Calculated properties

* (010)-oriented monoclinic ordered Mg0.75Zn0.25O surface in C2/m, 4.5 Å thin film: HSE06@PBE calculated E_g (direct) 2.333 eV
* triclinic YScTa2O8 in P1: r2SCAN (remark: doubtful: it includes the strain energy of another functional's geometry) E_f -3.49 eV atom⁻¹